Computed values

Compound	Symmetry	System	Theory	Ionisation energy [eV]
LaY7O12	I212121	(011) face, outermost layer O, subsurface LaO, from the bulk band edges	HSE06	5.5
NaInO2	R-3m	(10-11) face, outermost layer a half layer of Na, subsurface O, from the bulk band edges	HSE06	5.9
defect chalcopyrite ZnGa2Se4	-	(110) face, outermost layer a half layer of GaSe2, subsurface Se, from the bulk band edges	r2SCAN	6.5
ordered Cu2Cd0.5Zn0.5SnS4	P-42m	(110) face, outermost layer a half layer of Cu4S4, subsurface CdZnSn2S4, from the bulk band edges	HSE06	5.8
Ag2RhF5	Cmcm	(001) face, outermost layer AgF2, subsurface RhF, from the bulk band edges	HSE06	7.7
C22H34Co2N2O20	P-1	(100) face, outermost layer O (out of CO), subsurface a half layer of H, O, CO, a half layer of H, H, C (out of CO) and C, from the bulk band edges	HSE06	7.3
cation-ordered rocksalt Li3NbO4	-	(100) face, outermost layer Li3O3, subsurface NbO, from the bulk band edges	r2SCAN	6.6
BeP2	C2/c	(001) face, outermost layer BeP, subsurface 2 P, from the bulk band edges	r2SCAN	5.0
ZnMnSiO4	Cmcm	(010) surface, ending in half a plane of O over Zn, from the bulk band edges	r2SCAN+U	6.9
RbGdTe4	P4/nbm	(101) face, outermost layer Te, subsurface Te, from the bulk band edges	HSE06	4.3
C18H36La2O18S6	P-1	(1-11) surface, ending in HO (out of CH3O2S) over 2 H, C, CH, O, HOS, CO, CH2OS (out of CH3O2S) and H, from the bulk band edges	HSE06	6.4
ZnSO4·H2O	C2/c	(010) face, outermost layer 2 O, subsurface 2 H, from the bulk band edges	r2SCAN	8.5
Ba3Sb2O6	P-1	(011) surface, ending in Sb over Ba, from the bulk band edges	HSE06	4.7
MgGa4O7	C2/c	(31-1) surface, ending in 2 O over Ga2O, from the bulk band edges	r2SCAN	7.8
double perovskite Sr2AlSbO6	-	(100) face, outermost layer AlSbO4, subsurface Sr2O2, from the bulk band edges	HSE06	6.8
MgGa2GeN4	I-42m	(101) face, outermost layer a half layer of Mg, subsurface N, from the bulk band edges	HSE06	6.0
wurtzite-kesterite Ag2ZnSiS4	-	(010) face, outermost layer S, subsurface AgZnS, from the bulk band edges	r2SCAN	6.2
Ba3Sr3As2P4	P-62m	(11-20) face, outermost layer a half layer of Sr, subsurface 2 Ba, from the bulk band edges	HSE06	2.8
FeIn(BO3)2	R-3	(10-14) face, outermost layer O, subsurface O and FeInB2O2, from the bulk band edges	r2SCAN+U	7.6
BaGa(BO3)F2	P63/m	(0001) face, outermost layer GaBO3, subsurface F, from the bulk band edges	r2SCAN	7.8
CuInTeS	I212121	(101) face, outermost layer Cu, subsurface Te, from the bulk band edges	r2SCAN+rVV10	4.9
Ti2FeNiSb2	R3m	(10-11) surface, ending in Ti over Sb and Fe, from the bulk band edges	r2SCAN	3.7
hexagonal perovskite Ba5Nb4O15	-	(0001) face, outermost layer Ba, subsurface 3 O, from the bulk band edges	r2SCAN	5.2
NaFe(SO4)F·2H2O	P21/m	(101) face, outermost layer 2 H, subsurface 2 H, 2 O, O and NaS, from the bulk band edges	r2SCAN+U	4.6
ordered CdTe0.5Se0.5	P3m1	(10-12) face, outermost layer a half layer of Se, subsurface Cd, from the bulk band edges	r2SCAN+rVV10	6.2
MgCdSi2As4	I-4	(101) surface, ending in half a plane of As over Mg, from the bulk band edges	r2SCAN	4.8
ordered W0.5Mo0.5S2	P-3m1	(0001) face, outermost layer S, subsurface Mo, S, S and W, from the bulk band edges	r2SCAN+rVV10	5.4
CsTa(PO4)2	C2/m	(101) face, outermost layer O, subsurface O and 2 O, from the bulk band edges	HSE06	8.8
SrMgGe	Pnma	(101) face, outermost layer SrGe, subsurface Sr, from the bulk band edges	HSE06	2.6
Ba2Zn3As2O2	I4/mmm	(101) surface, ending in half a plane of ZnO over As, from the bulk band edges	HSE06	4.3
C12H8Cl2CoN4S2	P-1	(001) face, outermost layer Cl, subsurface Cl, H and C, from the bulk band edges	HSE06	5.2
YCuHfS4	Imma	(001) face, outermost layer Hf2S4, subsurface Cu, from the bulk band edges	HSE06	5.9